When CH3C(CH3)NH adsorbed on Mo(321) is calculated with RPBE//rev-vdW-DF2 (remark: the same calculation in rev-vdW-DF2 missed its lab check on binding energies), the harmonic free energy of adsorption at 10 Pa (200 °C) is -0.08 eV, the harmonic free energy of adsorption at 10 Pa (300 °C) is 0.20 eV and the harmonic free energy of adsorption at 10 Pa (400 °C) is 0.47 eV.
We ran r²SCAN+rVV10//rev-vdW-DF2 on HCOOH adsorbed on Ru(10-11) (remark: the same calculation in rev-vdW-DF2 missed its lab check on binding energies) and found that its harmonic free energy of adsorption at 10 Pa (200 °C) is -0.02 eV, its harmonic free energy of adsorption at 10 Pa (300 °C) is 0.25 eV and its harmonic free energy of adsorption at 10 Pa (400 °C) is 0.53 eV.